Formula; Space group; Method; Excess of the least direct gap over the band gap by DD-r2SCANH [eV]
Cd3TeO6; P21/c; DD-r2SCANH with spin-orbit coupling; 0.00
Cs2Se2O5; C2/c, no. 15; DD-r2SCANH with spin-orbit coupling; 0.02